DFT results

| Crystal | System | Method | Remark | Harmonic wavenumber [cm-1] |
|---|---|---|---|---|
| (0001) surface of α-quartz SiO2 bearing 9.7 geminal silanols per nm² | band of the rock of CH3 bonded to Si (the 3rd highest in wavenumber of 3 such; one mode per cell) at the reacting site after the step O-H* + SiMe3(NMe2) → O-SiMe3* + HNMe2, cell covering 1.4 square nanometres | rev-vdW-DF2 | such values missed their lab check in r2SCAN+rVV10; the product may have lower forms | 661 |